Simulation summary

Within r2SCAN+rVV10, the ligand transfer F* + Ga(CH3)3 → CH3* + GaF(CH3)2, which hands CH3 to a top Sn atom (originally bonded to 6 F) on SnF4(001) (1.65 nm² cell) is found to have a Bader charge of the reacting Sn atom at the transition state of 2.80 e, a Bader charge of the reacting F atom at the transition state of -0.71 e, a Bader charge of the reacting Ga atom at the transition state of 1.38 e and a Bader charge of the reacting C atom at the transition state of -0.48 e.